Simulation summary

TlBiSSe [No. 12] was studied in AM05, where its cell volume per atom equals 28 A^3/atom.
V3As2Se3 [No. 189] (strained +3% in shear between [0001] and [1-100]) was studied in PET-OMat-S (machine-learned potential) (remark: not the ground state), where its strain energy equals 0.660 meV/atom and its τ_shear equals 0.479 GPa.
Co3Pd [No. 47] was studied in PBEsol, where its DOS near E_F (about ±0.2 eV) equals 1.023 states/eV per atom, its average v_F equals 2.951 10⁵ m/s, its degree of spin polarisation around E_F equals -72.18 % and its largest on-site spin moment equals 1.758 Bohr magnetons.
Within PBE, NbMo3N4 [No. 12] ((010)-plane biaxial strain: -0.5%) is found to have a longest Mo–X distance (X = first-shell neighbor) of 2.218 angstrom and a lattice strain Δd/d_0 of the (010) planes of 0.401 %.